RPBE gives Mo on W's site next to interstitial H in 2H-WS2 (space group P63/mmc) (2H polytype, at the measured lattice, charge -1, Cs symmetry, local vibrational mode: the highest of 4, mainly a stretch of S-H) (remark: rough, as the stretch pulls hard on its neighbours) a mode frequency (harmonic) of 1551 cm-1. r2SCAN+rVV10 gives the band of the C-C stretch of CH3 bonded to C (the lower in wavenumber of 2 such; one mode per cell) at the reacting site after the step AlMe2(OiPr) → AlMe(OiPr)* + Me* on bare Ru(0001) (1.0 nm² cell) (remark: such values missed their lab check in r2SCAN+rVV10; the product may have lower forms) a harmonic normal-mode frequency of 842 cm-1 and a harmonic wavenumber ν̃ of the deuterated analogue (D instead of H) of 722 cm-1. HSE06 at r2SCAN's lattice gives B on Al's site next to B on Al's site in wurtzite AlN (space group P63mc) (charge +1, C1 symmetry, local vibrational mode: the 2nd highest of 2) a mode frequency (harmonic) of 986 cm-1. r2SCAN+rVV10 predicts that the band of the antisymmetric C-H stretch of CH3 bonded to Si (the lower in wavenumber of 2 such; 5 modes per cell) at the reacting site after the step SiMe3(NMe2) → SiMe3* + NMe2* on clean hexagonal La₂O₃(0001) (simulation cell of 1.2 nm²) (remark: such values missed their lab check in r2SCAN+rVV10; the product may have lower forms) has an intensity-weighted harmonic frequency ΣI_iω_i/ΣI_i of 3069 cm-1, an anharmonic vibrational frequency in the Morse approximation of 2941 cm-1 and a harmonic wavenumber ν̃ of the deuterated analogue (D instead of H) of 2269 cm-1. r²SCAN predicts that a pair made of substitutional oxygen on the phosphorus site and substitutional beryllium on the indium site (OP–BeIn) in ZB indium phosphide (charge 0, C3v symmetry, local vibrational mode: the 8th highest of 8, in a phonon gap) (remark: its lab check passed, but had no case like this) has a mode frequency (harmonic) of 224 cm-1 and a ¹⁸O-labelled mode wavenumber in the harmonic approximation (label replacing the ¹⁶O of the defect) of 215 cm-1. rev-vdW-DF2 predicts that the band of the O-H stretch of hydrogen-bonded OH bonded to Si (one mode per cell) at the reacting site after the step O-SiMe3* + HfCl4 → O-HfCl3* + SiMe3Cl (earlier: SiMe3(NMe2) binds at O-H and loses NMe2 as HNMe2) on α-cristobalite SiO₂(101) slab bearing 4.9 single silanols (≡Si-OH) per square nanometer of surface (simulation cell of 1.6 nm²) (remark: such values missed their lab check in r2SCAN+rVV10; the product may have lower forms) has a harmonic normal-mode frequency of 3488 cm-1. HSE06 at r2SCAN's lattice gives Al on Zn's site next to In on Zn's site in zinc-blende ZnSe (space group F-43m) (charge 0, Cs symmetry, local vibrational mode: the 2nd highest of 3) a harmonic frequency calculated in the 64-atom host supercell with one k-point of 336 cm-1. RPBE predicts that a pair made of substitutional oxygen on the sulfur site and substitutional niobium on the molybdenum site (OS–NbMo) in 2H-molybdenum disulfide (space group P6₃/mmc) (2H polytype, at the measured lattice, charge -1, Cs symmetry, local vibrational mode: the 2nd highest of 4) (remark: may lie within the host's longitudinal optical band) has a mode frequency (harmonic) of 474 cm-1. GGA-PBEsol predicts that the band of the antisymmetric Mo-Cl stretch of Cl bonded to Hf and Mo (one mode per cell) at the reacting site after the step O-H* + MoOCl4 → O-MoOCl3* + HCl on (-111) facet of monoclinic HfO₂ hydroxylated to 2.3 terminal and 2.3 bridging OH sites per nm² (simulation cell of 1.3 nm²) (remark: such values missed their lab check in r2SCAN+rVV10; other bonds also changed, which the equation doesn't show; the product may have lower forms; less sure, as it couples to atoms that were held) has a harmonic normal-mode frequency of 349 cm-1. GGA-PBEsol predicts that the band of the symmetric Mo-N stretch of NH bonded to two Mo and N (mixed with the skeletal bend at NH bonded to two Mo and N; one mode per cell) at the reacting site after the step N2H4 → NHNH2* + H* (N2H4 dissociates at a bond to H) on O-covered Mo(110) (2×1, 0.5 ML, threefold hollows) (simulation cell of 1.1 nm²) (remark: such values missed their lab check in r2SCAN+rVV10; the product may have lower forms) has a harmonic normal-mode frequency of 530 cm-1. r2SCAN+rVV10 gives the band of the bend of OH bonded to Ga and In (the 3rd highest in wavenumber of 4 such; one mode per cell) at the reacting site before the step O-SiH2(NEt2)* + H2O → O-SiH2(OH)* + HNEt2 (earlier: SiH2(NEt2)2 binds at O-H and loses NEt2 as HNEt2) on amorphous InGaZnO₄ with 6.9 OH/nm² (simulation cell of 1.2 nm²) (remark: such values missed their lab check in r2SCAN+rVV10; one small patch, and a learned potential made the glass) a harmonic normal-mode frequency of 812 cm-1 and a harmonic wavenumber ν̃ of the deuterated analogue (D instead of H) of 634 cm-1. GGA-PBEsol predicts that the band of the bend of OH bonded to two Al (mixed with the rock of CH3 bonded to Si; the 3rd highest in wavenumber of 3 such; 5 modes per cell) at the reacting site before the step O-SiMe3* + Al2Me6 → O-Al2Me5* + SiMe4 (earlier: SiMe3(NMe2) binds at O-H and loses NMe2 as HNMe2) on hydroxylated α-Al₂O₃(0001) slab bearing 15.3 bridging OH per square nanometer of surface (simulation cell of 1.4 nm²) (remark: such values missed their lab check in r2SCAN+rVV10) has an intensity-weighted harmonic frequency ΣI_iω_i/ΣI_i of 794 cm-1.